r²SCAN predicts that TiAgIn2 [P4/mmm] has an incompressibility of 91 GPa.